Crystal  Case  Functional  Remark  Outward kinetic energy left to the HfBr3O once it has escaped (estimated after a recoil of 11.16 eV) [eV]  Outward kinetic energy left to the HfBr3O once it has escaped (estimated after a recoil of 12.08 eV) [eV]
amorphous HfO2 with 6.7 OH per nm², then modified (OH replaced by Br: 6.7 per nm²)  recoil ejection of HfBr3 from the surface, kick along the outward normal to the group HfBr3 as a whole with ligands that it shared with its neighbours, which has 2 Hf-O and 1 Br-Hf bonds to the surface and whose Hf lies 2.07 Å below the highest atom, 1.19 nm² cell at 0 K  r2SCAN molecular dynamics  not checked against measurements; a learned potential made the glass  0.81  1.72